Simulation summary

Within PBEsol, the (11-20) face of LaAuGe (space group P-6m2) (11.0-Å-thick slab) is found to have a work function of 3.82 eV. The (11-20) face of HfTaB4 (space group P6/mmm) (6.2-Å-thick slab) was studied in HSE06, where its work function equals 4.73 eV. Within r2SCAN, the (110) face of PdCrO4 (space group I4_1md) (8.9-Å-thick slab) is found to have a mean nearest-neighbour (NN) spacing of 1.842 angstrom, a vertical distance between the film's topmost and bottommost nuclei of 8.531 angstrom and a closest atom–atom distance of 1.681 angstrom. Within HSE06, a Zn_Ca center in brownmillerite C2A (substitution level 1/8) is found to have a computed widest DOS gap near the Fermi level E_F of 4.980 eV and a computed highest occupied to lowest unoccupied eigenvalue gap of 4.980 eV. Within PBEsol, the (11-20) face of ordered Ba0.5Ca0.5Ni2Ge (space group P-6m2) (4.1-Å-thick slab) is found to have a work function of 3.44 eV. Within r2SCAN, a Te_Al center in chalcopyrite copper aluminum selenide (substitution level 1/8) is found to have a lattice parameter a of 5.620 angstrom, a c-axis length of 11.23 angstrom, a ⟨d⟩ from the doped site to its 4 NNs of 2.835 angstrom and a change in cell volume per atom of 2.560 %. Within MACE-MPA-0 (machine-learned potential), Sb substituting for Ge (site 1 of 2) in Al2Ge2O7 (space group P21/m) (1 in 8) is found to have a ΔE_sub of 1.80 eV. Within optPBE-vdW, the (110) face of MnNi2Al3 (space group P4/mmm) (5.9-Å-thick slab) is found to have a magnetization M of 0.42 μ_B/atom.